Computed values

Compound, Symmetry, System, experiment, Theory, Result
Ni₅CuSi₄, "P4/mmm, #123", -, -, r2SCAN, crystallographic density Dx 7.149 g/cc; mean NN distance 2.371 Å; a-axis length 2.799 Å; c-axis lattice parameter 13.92 Å; average distance from the Si site to its first coordination shell 2.505 Å
NbWMo, P3m1, at 16 GPa, -, r2SCAN, crystallographic density Dx 13.29 g/cc; mean NN distance 2.714 Å; shortest interatomic distance involving W 2.714 Å
Mg₄La₂AuAg, "Amm2, #38", ordered Amm2 structure with 44% unlike-atom pairs, -, r2SCAN, crystallographic density Dx 5.665 g/cc; mean NN distance 2.859 Å; a-axis length 8.149 Å; b-axis length 13.88 Å; c-axis lattice parameter 10.57 Å
MnFe4Co2Pd, I4/mmm, -, -, PBEsol, crystallographic density Dx 8.872 g/cc; mean NN distance 2.481 Å; a-axis length 5.731 Å; c-axis lattice parameter 5.728 Å; average Pd-site bond length (8 nearest neighbors) 2.481 Å
NbSeS, P3m1, -, -, r²SCAN+D3(BJ), crystallographic density Dx 5.504 g/cc; mean NN distance 2.524 Å; a-axis length 3.419 Å; c-axis lattice parameter 24.31 Å
NaLiZnS₂, "P3m1, #156", -, NaLiZnS2 (P-3m1): density = 2.885 g/cm³ (calculated from X-ray cell), HSE06, crystallographic density Dx 2.875 g/cc; mean NN distance 2.448 Å; a-axis length 3.954 Å; c-axis lattice parameter 6.799 Å; average S-site bond length (4 nearest neighbors) 2.403 Å
TiPt3, Pmmn, -, -, r2SCAN, crystallographic density Dx 17.35 g/cc; mean NN distance 2.739 Å; a-axis length 4.448 Å; b-axis length 5.574 Å; c-axis lattice parameter 4.888 Å; average Ti-site bond length (12 nearest neighbors) 2.777 Å
Ba₂CoOsO₆, "P4/mmm, #123", ordered P4/mmm structure with 33% unlike-atom pairs, -, PBEsol, crystallographic density Dx 8.189 g/cc; mean NN distance 2.094 Å
In₇NAs₆, "R3m, #160", -, -, r2SCAN, crystallographic density Dx 5.661 g/cc; mean NN distance 2.538 Å; a-axis length 4.218 Å; c-axis lattice parameter 72.37 Å; average As-site bond length (4 nearest neighbors) 2.617 Å
W₂Au, "I4/mmm, #139", -, -, r2SCAN, crystallographic density Dx 19.16 g/cc; mean NN distance 2.709 Å; a-axis length 2.709 Å; c-axis lattice parameter 13.33 Å; average W-site bond length (12 nearest neighbors) 2.862 Å
Sn₂Cd₃S₂Se₃, "R3m, #160", -, -, r2SCAN, crystallographic density Dx 6.164 g/cc; mean NN distance 2.841 Å; a-axis length 4.056 Å; c-axis lattice parameter 49.67 Å; average Cd-site bond length (6 nearest neighbors) 2.818 Å
Au₄In₃Sb, "Cmmm, #65", -, -, r2SCAN, crystallographic density Dx 11.39 g/cc; mean NN distance 2.840 Å